parallel MoGe$_2$N$_4$ bilayer with the top layer sliding from AbBcBbA BcCaCcB to AbBcBbA CaAbAaC stacking, atomic planes listed from the bottom, A/B/C for anions and a/b/c for cations / optB86b-vdW (remark: not checked against measurements) / γ$_{DW}$ (shear, Frenkel-Kontorova): 1.548 eV/nm / tensile-type domain boundary energy (Frenkel-Kontorova): 2.647 eV/nm / Frenkel–Kontorova soliton width for a tensile wall: 10.46 nm
parallel MoSi$_2$N$_4$ bilayer with the top layer sliding from AbBcBbA BcCaCcB to AbBcBbA CaAbAaC stacking, P = 8 GPa along the layer normal, ABC notation starting at the bottom, uppercase for anion sites / LDA (remark: not checked against measurements) / γ$_{DW}$ (shear, Frenkel-Kontorova): 2.787 eV/nm / tensile-type domain boundary energy (Frenkel-Kontorova): 4.716 eV/nm / Frenkel–Kontorova soliton width for a tensile wall: 6.67 nm
2L-CdCl$_2$ (antiparallel, AbC AcB → AbC BaC sliding), atomic planes listed from the bottom, A/B/C for anions and a/b/c for cations / rev-vdW-DF2 (remark: not checked against measurements) / γ$_{DW}$ (shear, Frenkel-Kontorova): 0.379 eV/nm / tensile-type domain boundary energy (Frenkel-Kontorova): 0.654 eV/nm / Frenkel–Kontorova soliton width for a tensile wall: 4.75 nm
an antiparallel bilayer of CdBr2 sliding from AbC AcB to AbC BaC stacking, sites lettered from the bottom, anions in capitals / optB86b-vdW (remark: not checked against measurements; sensitive to the choice of valence shells) / γ$_{DW}$ (shear, Frenkel-Kontorova): 0.386 eV/nm / tensile-type domain boundary energy (Frenkel-Kontorova): 0.665 eV/nm / Frenkel–Kontorova soliton width for a tensile wall: 4.83 nm
antiparallel CdI$_2$-type ZnBr$_2$ bilayer sliding from AbC AcB to AbC BaC stacking, atomic planes listed from the bottom, A/B/C for anions and a/b/c for cations / optB86b-vdW (remark: not checked against measurements; sensitive to the choice of valence shells) / γ$_{DW}$ (shear, Frenkel-Kontorova): 0.393 eV/nm / tensile-type domain boundary energy (Frenkel-Kontorova): 0.706 eV/nm / Frenkel–Kontorova soliton width for a tensile wall: 5.53 nm
parallel WSi$_2$N$_4$ bilayer with the top layer sliding from AbBcBbA BcCaCcB to AbBcBbA CaAbAaC stacking, under +4% biaxial strain, stacking listed bottom to top, anions in uppercase / optB86b-vdW (remark: not checked against measurements) / γ$_{DW}$ (shear, Frenkel-Kontorova): 1.725 eV/nm / tensile-type domain boundary energy (Frenkel-Kontorova): 2.744 eV/nm / Frenkel–Kontorova soliton width for a tensile wall: 9.87 nm